1. zirconium telluride (Zr2Te) (space group P4/nmm, No. 129): r²SCAN+D4 total magnetic moment per atom 0.00 Bohr magnetons per atom
2. Y-Zn-Al compound YZnAl (space group P-3m1, No. 164): PBEsol square-wire resistivity ρ (w = 8 nm, T = 300 K) 49.1 μΩ·cm
3. Li2ZnGa (space group F-43m): anisotropic Eliashberg theory in PBEsol superconducting transition temperature from anisotropic Eliashberg theory 0.1 K
4. AgIrO3 (space group Cmcm): r²SCAN (remark: the magnetic order is undecided) largest atom-resolved magnetic moment 0.35 μB, volume magnetization μ_0M 0.00 T, magnitude of the spin polarization at the Fermi level 0.0 %, energy of the lowest non-ferromagnetic order relative to the ferromagnetic state -2 meV per magnetic atom